Calculated properties

Q: What does PET-OMAD-S (machine-learned potential) give for tetragonal CaTiIr2Ge [I-4m2]?
A: The elastic stiffness constant C44 is 35.07 GPa, the Poisson's ratio (Hill) is 0.386, the polycrystalline longitudinal elastic wave velocity v_l is 4.281 km/s, the shear sound speed (polycrystalline) is 1.844 km/s and the Debye temperature from elastic constants is 236.1 K.

Task: estimate the MS-B86bl result for orthorhombic YB2C(100) [Pbam] (slab thickness = 10.0 Å) (remark: doubtful: it includes the strain energy of another functional's geometry).
Answer: γ_surf 2.40 J m⁻²

Task: estimate the DFT (PBEsol) result for the V_H⁰ defect in tetragonal BaHAt [P4/nmm] (24-atom host supercell).
Answer: net μ_spin per cell 1 μ_B and maximum site-projected spin moment 0.038 μ_B

Q: What does PBEsol+DMFT give for an ultrathin sheet of trigonal NiSe2 [P-3m1] (3 layers thick)?
A: The calculated energy band gap is 0.00 eV.

Task: estimate the AM05 result for the Ag_Ni defect in tetragonal VNi [P4/nmm] (1 out of 16) (remark: doubtful: it includes the strain energy of another functional's geometry).
Answer: energy of substitution 1.58 eV

Task: estimate the DFT (r2SCAN) result for Se substituting for Si (site 1 of 7) in 21R-SiC [R3m] (14.3% Se) (remark: doubtful: the moment doesn't fit the electron count, so bands are partly filled on this k-mesh).
Answer: net μ_spin per cell 0.935 μ_B and maximum site-projected spin moment 0.412 μ_B

Q: What does TPSS give for the V_Ca⁰ defect (next to 10 Ca and 2 Mg) in hexagonal Ca5Mg [P-62m] (36-atom simulation cell, Mg-rich chemical potentials) (remark: doubtful: it includes the strain energy of another functional's geometry)?
A: The energy of formation is 1.07 eV.

Task: estimate the DFT (r2SCAN) result for orthorhombic BaSrGe3(001) [Cmcm] (slab thickness = 6.3 Å).
Answer: average nearest-neighbour interatomic distance 2.874 Å, separation of the film's two opposite outermost atomic planes 4.846 Å and minimum nearest-neighbour distance 2.454 Å